DFT results

HSE06 gives the Y–N complex (Y_Hf–N_O) in monoclinic hafnia (charge -1, spin 1/2, on the O site with 4 Hf at a mean 2.20 Å, about C1 symmetry, nucleus: Hf with 6 O at 2.06 to 2.24 Å and 1 N at 2.22 Å, 2.22 Å from the atom with the most spin) (remark: this charge is never the stable one; the isotropic part lacks core polarization) a ¹⁷⁷Hf isotropic hyperfine parameter a_iso of -18.5 MHz and a ¹⁷⁷Hf anisotropic hyperfine parameter b (A∥ = a + 2b) of -0.92 MHz.